Calculated properties

At the r2SCAN+rVV10//rev-vdW-DF2 level, the formation of adsorbed cyclopentadiene and H* from cyclo[CH2CH2CHCHCH]* on Rh(100) (remark: the same calculation in rev-vdW-DF2 missed its lab check) shows an ETS − EIS, with the adsorbed reactant as initial state of 0.15 eV.
At the LDA level, substitutional Co on the Ru site at the Σ7(321)[-111] symmetric tilt grain boundary in CsCl-type RuAl (solute coverage of 3.0 nm⁻²) (remark: the functionals differ on the solute's moment) shows a Co solute magnetic moment of 0.00 μ_B.
According to DD-PBE0 on HSE06 geometries, the C–Y complex (CAl–YAl) in sapphire (Al2O3) (charge +2, spin 1/2, about C1 symmetry, nucleus: O with 2 Al at 1.76 to 1.81 Å and 1 Y at 2.02 Å, 2.39 Å from the atom with the most spin) has an isotropic hyperfine interaction with the oxygen-17 nucleus of -13.2 MHz, an anisotropic ¹⁷O hyperfine coupling constant b (A∥ = a + 2b) of -8.78 MHz, a CQ(¹⁷O) of -2.21 MHz and a net spin within the atom's Voronoi cell of 0.048 electrons.
According to HSE06, the C–Y complex (CO–YZr) in monoclinic ZrO2 (global-minimum configuration found for each charge state) (remark: the supercell may bias an open shell's anisotropy; not checked against measurements) has a strain derivative of the defect formation energy, dE_f/dε, for biaxial tension in the (001) plane, q = +2, EF at the VBM of -139 meV/% and a first derivative of the defect formation energy with respect to tensile strain, [100] uniaxial stress, q = +2, Fermi level pinned at the top of the valence band of -16 meV/%.
According to ωB97M-V/SMD//B3LYP-D4, the fourth transition state in the aqueous cleavage of the Si-O bond of Si(OH)3-OH by water (helped by HF) (3 further explicit waters, etchant at 1 mol/L, associative path; at this point: Si-O breaks and H transfer) has a Si(central)–O(leaving) Wiberg index of 0.22, an IAO-derived charge of the silicon center of 1.91 e and a q_IAO(leaving O) of -0.74 e.
According to HSE06, the As–Ca complex (AsN–CaGa) in GaN (global-minimum configuration found for each charge state) (remark: not checked against measurements) has a CTL (+2/+1) referenced to the valence band edge, cell volume changed hydrostatically by -1.5% of 0.564 eV, a CTL (+2/+1) referenced to the valence band edge, cell volume changed hydrostatically by +1.5% of 0.523 eV, an ε(+2/+1) − E_VBM at -2% biaxial (001) strain of 0.625 eV, a CTL (+2/+1) from the valence band edge at -1% strain, [100] uniaxial loading, most favourable orientation of 0.495 eV and a CTL (+2/+1) from the valence band edge at +1% strain, [100] uniaxial loading, most favourable orientation of 0.484 eV.
According to TASK on r2SCAN geometries, tin-doped P6₃mc AlN with 1.39% substitution on the aluminum sublattice (6.7×10²⁰ dopant atoms/cm³) (neutral dopants arranged periodically, fixed undoped r2SCAN cell, without spin-orbit interaction) (remark: not checked against measurements) has a theoretical average position of the spin-minority impurity-derived gap band with respect to the valence band top of 4.97 eV, a theoretical onset of the impurity band in the gap (minority spin, VBM set to zero) of 4.85 eV, a theoretical energy above Ev of the top of the minority-spin impurity band in the band gap of 5.01 eV, a degree of filling of the minority-spin dopant band in the forbidden gap of 0.0 %, a projection of the spin-down (minority) in-gap impurity band onto the Sn atom of 31 % and a weight of the minority-spin in-gap impurity band on the neighbors of Sn of 52 %.
At the HSE06 level, a substitutional Ir impurity at the Al site (IrAl) in AlN (charge -2, spin 1, about C3v symmetry, nucleus: N with 4 Al at 1.87 to 1.92 Å, 3.44 Å from the atom with the most spin, mean of 6 alike) shows a net p-electron spin within the atom's projector augmented-wave sphere of 0.004 electrons.
At the r²SCAN level, layered hexagonal (held flat) ZnO with Mn on 8.33% of the cation sites (stress-free, one quasi-random Zn44Mn4O48 cell) (remark: not checked against measurements) shows a cell length a of 3.434 Å and a unit-cell edge c of 4.473 Å.
At the B3LYP-D4/C-PCM level, the first-order saddle point for water cleavage of the Sc-N bond of Sc(OH)F(H2O)-NHSc(OH)2(H2O) (a cluster model of ScN) in the aqueous phase (3 further explicit waters, in pure water, hydrolysis; at this point: Sc-N breaks and H transfer) shows a Sc–N(leaving group) distance of 2.813 Å and an imaginary frequency magnitude of 469 cm^-1.
At the optB88-vdW//rev-vdW-DF2 level, Ni(CH2CHCH2)2(ad) → Ni(CH2CHCH2)(CH2CHCH)(ad) + H(ad) on Al/Ni-terminated NiAl(110) precovered with CH3 at 6.4 × 10¹⁴ cm⁻² (0.94 nm² of surface per periodic cell) (remark: the same calculation in rev-vdW-DF2 missed its lab check on clean surfaces' barriers; the barrier may be far too high, as the path may not begin at the reactant's lowest pose) shows an ETS − EIS, with the adsorbed reactant as initial state of 1.32 eV and a TS energy vs. gas-phase reactant of 0.53 eV.
According to r2SCAN-D4/SMD//B3LYP-D4, the cleavage by aqueous HCl of the Ti–N bond in a Ti(OH)3-NHTi(OH)3 cluster modeling the oxidized surface of titanium nitride (microsolvated by 3 additional H2O, c(preassociated etchant) = 1 mol/L, entering ligand first adds to the metal center) (remark: this method missed its lab check; rough, as its top isn't a saddle; the metal has fewer neighbors than in many solids, so may react far more easily than its film; the metal may hold too few waters; ωB97M-V's barriers on metals are below measured ones; forms with a further bridge, which can be much lower, were left out) has a Δ‡G at 25 °C (greatest increase from the reactants or any preceding local minimum) of 22.5 kJ/mol and a decadic logarithm of the Eyring–Polanyi rate per bond in s⁻¹ at 25 °C with the pre-formed etchant complex at 1 mol dm⁻³ of 8.8.
According to r2SCAN+rVV10, the reaction O-H* + O-Mg(EtCp)* → (O)2Mg* + EtCpH (later ligand exchange; following O-H* + Mg(EtCp)2 → O-Mg(EtCp)* + EtCpH; the grafted Mg is bonded to one O and two OH of the surface) on hydroxylated MgO(111), with 13.1 bridging OH per nm² (calculated in a cell of 0.91 square nanometers) has an E_HOMO (slab, vs. vacuum, before reaction) of -5.17 eV, a slab LUMO energy relative to vacuum before the reaction step of -2.21 eV, an E_HOMO (slab, vs. vacuum, after reaction, any gas product removed) of -3.78 eV and an E_LUMO − E_vac of the slab after reaction, with any gaseous byproduct removed of -0.99 eV.
At the r2SCAN with half a core hole level, an O atom (neighbours Zn at 1.91 Å (which has 4 O), Ga at 1.95 Å (5 O), Zn at 2.01 Å (4 O), Zn at 2.02 Å (5 O)) in amorphous Ga-Zn oxide (Ga:Zn = 1:2) (defect-free, quenched sample 4, 1 eV broadening, energy scale calibrated to ZnO's measured peak) (remark: not checked against measurements; a learned potential made the glass) shows an O K-edge absorption cross section at the 1st of 4 peaks of 1.08 Mb, an O K-edge XAS intensity at the top of peak 2 of 4 (as a cross section) of 1.02 Mb, a σ_peak (O K-edge XAS, peak 3 of 4) of 0.93 Mb and a maximum cross-section of the 4th of 4 peaks in the O K-edge absorption spectrum of 0.67 Mb.
According to r²SCAN, an In atom (bonded to 6 O; 2.66 Å from the defect) at interstitial H (charge -1; as a hydroxyl; nearest metals In at 2.6 Å, In at 2.6 Å, In at 2.7 Å, In at 2.7 Å and In at 3.1 Å) in amorphous InGaO_x (In/Ga = 3/1) (remark: such values missed their lab check, which had only other elements; a learned potential made the glass; metals trap two of the electrons, and in HSE06 such forms are almost never as stable as charge +1; includes a lasting rearrangement of the glass) has a ¹¹⁵In quadrupolar coupling constant C_Q of 155 MHz and a η (EFG) of 0.64.
At the LAK on r2SCAN geometries level, an O atom (bonded to 4 Zn; 2.87 Å from the defect) at an O vacancy holding two H (charge 0; as two H on metals; the missing O was bonded to 1 In, 1 Ga and 2 Zn; nearest metals In at 2.1 Å, Zn at 2.1 Å, Zn at 2.1 Å, Ga at 2.5 Å and Zn at 3.4 Å) in a-In–Ga–Zn–O with cation ratio In:Ga:Zn = 1:1:2 (remark: such values missed their lab check; a learned potential made the glass) shows a ¹⁷O C_Q of 2.09 MHz.
At the HSE06-D3(BJ)//r2SCAN+rVV10 level, the reaction Ga(C2H5)3(g) + NH2* → NH(Ga(C2H5)2)* + C2H6(g) (exchange with a surface group; the two bonds swap partners) at a surface In atom on H-passivated InN(0001), except at the reaction site (3/4 ML H, with an H-terminated In neighbour, 1.30 nm² supercell) (remark: not checked against measurements; a higher saddle may lie on the way; a lower path may exist; the saddle covers only a later part of the step; the saddle covers only part of the step; the surface rearranged as it relaxed) shows an activation energy of the reverse reaction starting from the adsorbed products of 0.82 eV.
According to r2SCAN+rVV10, one adsorbed Os atom at a B-type step (triangular, {111}-like step face) on Os(0001) has a relative energy of the lower-edge step site (terrace = 0) of -0.720 eV.
According to B3LYP-D4/C-PCM, aqueous Al-As scission with HF as the etching species (AlCl2(H2O)-AsH2 cluster for AlAs) (reactants plus 3 explicit H2O, etchant conc. 1 M, direct non-adduct route) (remark: this method missed its lab check; the metal has fewer neighbors than in many solids, so may react far more easily than its film; the metal may hold too few waters; ωB97M-V's barriers on metals are below measured ones) has a free energy difference at 25 °C between the two points that fix the ωB97M-V barrier (upper minus lower) of 51.5 kJ/mol.
According to rev-vdW-DF2, an ordered monolayer of the alkyne C12H5F17 (R-C≡CH → RCC* + ½ H2, R = 1H,1H,2H,2H-perfluorodecyl) on bare Pt(111) (3.75 molecules per nm², 1 per cell) (remark: not checked against measurements) has an energy of reaction per attached molecule starting from the unfunctionalised substrate and the gas (negative if downhill) of -1.81 eV, a reaction energy per unit area relative to the uncoated surface and gas-phase molecules (negative = favorable) of -6.8 eV/nm² and a substrate work function before coating of 5.97 eV.
According to HSE06, an Al atom (bonded to 4 O at 1.79 to 1.94 Å and 1 Al at 2.46 Å; 1.5 Å from the defect's centre; 2.4 Å into the amorphous Al2O3 from the interface at the Ga face (0001) of Al0.25Ga0.75N) at an O vacancy (charge 0; 2.7 Å into the amorphous Al2O3 from the interface at the Ga face (0001) of Al0.25Ga0.75N) in a stack of Al2O3 layer on the (0001) surface of Al0.25Ga0.75N (remark: one small model of the interface; the glass has partly ordered; atoms move off their sites) has a ground-state IAO charge of Al of 0.98 e.
At the PBEsol on r2SCAN geometries level, Cd impurity in Ni2Si (Pnma) (chemical potentials bounded by the elemental phases or spontaneous vacancy formation, competing compounds not considered) (remark: not checked against measurements; the whole cell distorts, so it may depend on the cell's size; this route is in doubt) shows an equilibrium activation energy for diffusion by the interstitial mechanism, relative to its most stable site (Ni-rich limit) of 6.30 eV and an equilibrium activation energy for diffusion by the interstitial mechanism, relative to its most stable site (Si-rich limit) of 5.04 eV.
According to RPBE, ZnS (F-43m) (under [111] uniaxial tensile stress) (remark: the same calculation in r2SCAN missed its lab check) has an ideal tensile strength (ITS, first local maximum in true stress) of 8.62 GPa.
At the r2SCAN+rVV10 level, the reaction Si-O + HBr → Si-Br + H-O of one molecule with one Si-O bond in amorphous SiO2 with one OH group to six Si (modelled as Si36O75H6) (at one 1.61 Å bond picked as typical, with the attacked Si bonded to 4 O, and the leaving O to 2 Si at an angle of 170° to the bond) (remark: not checked against measurements; the glass is a bond-switching model) shows an energy of the unreacted molecule adjacent to the bond vs. the isolated molecule and guest-free glass of -0.22 eV.